We ran r²SCAN on In3Al4P4Bi3 (R3m) and found that its atomic volume is 27.7 Å3/atom.
We ran PBEsol on GaAl₂PBi₂ (Imm2, #44) and found that its atomic volume is 27.5 Å3/atom.
We ran AM05 on BeCd₂Se₃ (P3m1, #156) and found that its average electron effective mass is 0.11 m_0.
We ran r²SCAN on MgZnTe₂ (P4̄m2, #115) (-1.5% biaxial strain in the (001) plane) (remark: without LO-TO splitting) and found that its ω_max(Γ) is 309 cm-1.
We ran r²SCAN on Ta₄InGeN₂ (P6̄m2, #187) and found that its electrical resistivity at 300 K is 68.2 micro-ohm cm.
When Sc₃Ti₃Ru₂Al₄ (I4/mmm, #139) is calculated with r²SCAN+D3(BJ)-ATM, the near-Fermi-level density of states (DOS, window half-width ≈ 0.4 eV) is 0.717 states/eV per atom.
When SrZnAsF (P4/nmm, #129) is calculated with PET-MAD-S 1.6 (machine-learned potential), the atomic volume is 19.2 Å3/atom.
We ran r²SCAN on BeCd3Te4 (I-42m) and found that its a-axis lattice constant is 6.336 Å, its c is 12.58 Å, its mass density is 5.633 g/cc and its mean nearest-neighbor separation is 2.610 Å.